First-principles data

formula; space group; case; functional; remark; result
the aqueous cleavage of the Si-H bond of Si(SiH3)(OH)2-H (a cluster model of silicon) by water (helped by H3PO4); -; 3 further explicit waters, etchant at 1 mol/L, associative path; ωB97M-V/SMD//B3LYP-D4; this method missed its lab check; "relative electronic energy of the pre-reactive complex (separated reactants set to zero) -50.2 kJ mol⁻¹; electronic energy of the first saddle point (Si–O bond making with H transfer) relative to the separated-reactant asymptote 24.0 kJ mol⁻¹; electronic energy of the intermediate adduct with respect to the isolated reactants 22.1 kJ mol⁻¹; electronic energy of transition state 2, where the silicon–hydrogen bond breaks and hydrogen is transferred, relative to infinitely separated reactants 51.8 kJ mol⁻¹; electronic energy of the product complex relative to the isolated reactants -100.8 kJ mol⁻¹"
the reaction SiH4* → SiH3* + H* on Si-terminated TaSi2(10-12) precovered with 9.2 Cl per nm²; -; 1.53 nm² cell; r2SCAN+rVV10//rev-vdW-DF2; "the same calculation in rev-vdW-DF2 missed its lab check on clean surfaces' barriers; the surface itself rearranges; an adsorbed state may be short-lived; the layer has a lower arrangement that the search missed; the layer rearranges into a higher form than its reference, and a lower one may exist; may include a further rebuilding of the surface; the layer is metastable"; ETS − EIS, with the adsorbed reactant as initial state 0.93 eV
Mo-site Al at the commensurate MoSi2(110)/TaN(0001) heterointerface, with tetragonal MoSi2 and Ta-terminated TaN of WC type; -; area per solute 0.71 nm², supercell with 4:9 surface cells, rotation angle 0.1°, in-plane strains in TaN of 2.8% and 2.5%; r²SCAN; "not checked against measurements; an idealized interface, with no sites tried inside the TaN; the host has moments that may be an artifact; the conductor would break within itself first"; energy to move a solute from a substitutional site in bulk MoSi2 to the MoSi2 fracture surface (negative if bound) -3.12 eV
SiC; P63mc; lattice Si atom given an initial recoil energy, 4H phase, one MD run in a 192-atom cell at 0 K, primary knock-on atom at one of the nonequivalent lattice sites with 4 carbon neighbours, launched with 42.8 eV roughly 3° from [000-1] and 68° from head-on with a bonded atom, its line of flight missing the carbon atom 3.1 Å ahead by 0.2 Å; r2SCAN molecular dynamics; -; "elapsed time t at peak PE 41.3 fs; distance between the recoiling atom and its original site at the time of maximum PE 1.69 Å; C–C distance of closest approach in the simulation cell 1.39 Å; minimum C–Si distance reached in the cell 1.22 Å; Si–Si distance of closest approach in the simulation cell 1.88 Å"
single-layer α-In2Se3-structured In2S2Se with atomic planes S/In/S/In/Se from the bottom up; -; polar starting point (bottom metal in tetrahedra, top metal in octahedra), relaxed; r²SCAN; "not checked against measurements; another form is lower than the polar one"; "valence band edge referenced to the upper vacuum level -6.638 eV; E_CBM − E_vac (top side) -5.718 eV"
non-crystalline In–Ga–Zn oxide with [In]:[Ga]:[Zn] = 10:1:1; -; "O atom (bonded to 4 In; 3.08 Å from the defect) at interstitial H (charge +1; as a hydroxyl; nearest metals In at 2.4 Å, In at 2.6 Å, In at 2.7 Å, In at 2.8 Å and In at 3.1 Å)"; HSE06 on r2SCAN geometries; "such values missed their lab check; a learned potential made the glass; the sign means little, as η is near 1"; C_Q(¹⁷O) -2.62 MHz
the transition state of the gas-phase ligand exchange MoO2I2 + BCl3 → MoO2ClI + BCl2I; -; singlet path, step 2 of 2; ωB97X-D3(BJ); -; "boron–iodine distance for the bond that the reaction forms 2.19 Å; MBO of the B–I bond that forms in the reaction 1.00"
otherwise clean InAs(110); -; "reaction H2(g) + CH3* → H* + CH4(g) (exchange with a surface group; the molecule's H atom bonds to the surface group's C atom, and the rest of the molecule stays on the surface) at a surface In atom, a neighbouring As bears H, 1.57 nm² cell"; transition-state theory on RPBE//r2SCAN+rVV10; not checked against measurements; "common logarithm of the barrier-crossing frequency per free site, in s⁻¹, from the gas at 1 Torr and 400 °C -7.6; common logarithm of the barrier-crossing frequency per free site, in s⁻¹, from the gas at 1 Torr and 550 °C -5.6; common logarithm of the barrier-crossing frequency per free site, in s⁻¹, from the gas at 1 Torr and 700 °C -4.3"
a Si vacancy near the interface of Al2O3 on 4H-SiC(0001); -; 1.4 Å into the 4H-SiC from interface 2, the C face, (000-1), of 4H-SiC against Al2O3, at a site bonded to 4 C; HSE; "one site in one model; the defect moves or rebonds away from this site; includes a wider rearrangement of the stack; not converged with the cell's size; this method missed its lab check"; effective electron correlation energy, U_eff, of the defect in charge state +1 -0.40 eV
non-crystalline In–Ga–Zn oxide with [In]:[Ga]:[Zn] = 1:4:1; -; Ga atom (bonded to 5 O at 1.86 to 2.15 Å), melt-quench model no. 4, without defects; HSE06 on r2SCAN geometries; "such values missed their lab check; a learned potential made the glass"; ⁷¹Ga quadrupolar coupling constant C_Q 20.9 MHz
atomic N adsorbed on α-quartz SiO2(10-10) with 7.6 vicinal silanols per nm²; -; coverage 0.76 per nm², reacted: NH (with H from the surface, on O); HSE06-D3//r2SCAN+rVV10; "the same calculation in r2SCAN+rVV10 missed its lab check; other products may be lower"; reactive adsorption energy from the gas (negative if exothermic) -1.59 eV
HI adsorbed on Ti5Si3(0001) exposing both Si and Ti atoms; -; -; rev-vdW-DF2; "the program warned about an electronic state; some starts fell apart, so it may be short-lived"; "shortest adsorbate-to-substrate I–Ti bond distance 2.85 Å; intra-adsorbate I–H bond length 1.75 Å"